Computed values

Q: What does GGA-PBEsol give for Mn$_3$TeO$_6$ (R$\bar{3}$) ((11$\bar{2}$0)-plane biaxial strain: -2.25%, cell clamped out of plane) (remark: not the ground state)?
A: The largest on-site spin moment is 4.421 μ_B, the energy difference ΔE with respect to the unstrained lattice is 12.40 meV atom⁻¹ and the half-trace of the in-plane stress tensor (compression negative) is -7.306 GPa.

Task: estimate the r2SCAN+rVV10 result for MoPF (P$\bar{6}$m2) (remark: doubtful).
Answer: largest on-site spin moment 0.498 μ_B

Q: What does GGA-PBE give for a 2D sheet of MoV$_2$WO$_{10}$ (in-plane strain: +0.5%, biaxial)?
A: The largest on-site spin moment is 0.890 μ_B, the energy difference ΔE with respect to the unstrained lattice is 0.000 meV atom⁻¹ and the average in-plane stress (tensile positive) is 0.123 N/m.

Task: estimate the vdW-DF-cx result for Ti$_2$Cl$_3$I$_3$ (Pm) (+2.25% [010] uniaxial strain, lateral dimensions fixed).
Answer: largest on-site spin moment 0.001 μ_B, energy difference ΔE with respect to the unstrained lattice 2.446 meV atom⁻¹ and longitudinal stress in uniaxial tension (+) or compression (−) 1.338 GPa

Task: estimate the GGA-PBEsol result for CrMg$_6$LiO$_8$ (P4/mmm).
Answer: largest on-site spin moment 2.308 μ_B

Task: estimate the r²SCAN result for CoCaF$_5$ (C2/c).
Answer: largest on-site spin moment 3.230 μ_B

In the lab, unstrained MnTe (NiAs type, P63/mmc) shows an ordered moment of 5 μB (for Mn).
Q: What does HSE give for α-MnTe (biaxially strained by +1.6% in the (0001) plane)?
A: The largest on-site spin moment is 4.408 μ_B.

Task: estimate the r²SCAN result for VZr$_3$Ba$_4$O$_{12}$ (P4/mmm).
Answer: largest on-site spin moment 0.980 μ_B